First-principles data

When CoFe2In3AlO10 (P2/m) is calculated with r2SCAN+U, the E_f is -1.99 eV per atom.

We ran DFT (r2SCAN) on orthorhombic TcBa2O3 (Immm) and found that its computed band gap Eg is 0.00 eV.

When triclinic W2SrO7 (P1) is calculated with DFT (r2SCAN), the E_f is -2.62 eV per atom.

We ran DFT (r2SCAN) on Zr2Si (P-62m) and found that its magnetization M is 0.00 Bohr magnetons per atom.

When In2SbAs (P-4m2) is calculated with r2SCAN+rVV10, the E_f is -0.26 eV per atom.

We ran r2SCAN+U on the (010) surface of monoclinic FeF3 (P21/m) (remark: may be polar) and found that its surface energy γ is 0.75 J/m2.

When the (211) surface of cubic ZnCo8Ti3Si4 (Pm-3m) is calculated with DFT (r2SCAN), the surface energy γ is 2.56 J/m2.

We ran r2SCAN+U on monoclinic Fe14Mn2CaO24 (Cm) and found that its magnetization M is 0.98 Bohr magnetons per atom.